Calculations on Sr4Pt2Cd6Al7Ga (I-42m) with DFT-HSE06 yield a mixing enthalpy with respect to P-4m2 Sr2PtCd3Ga4 and P-4m2 Sr2PtCd3Al4 of -1.475 meV/atom.